First-principles data

Crystal  Space group  Theory  Orientation-averaged shear modulus G [GPa]  Isotropic Young's modulus [GPa]  Polycrystalline Poisson's ratio ν  Elastic constant C11 [GPa]  Elastic constant C12 [GPa]  Elastic constant C13 [GPa]
titanite-type CaSi2O5  C2/c  optB86b-vdW  60.7  163  0.340  260  86.5  90.3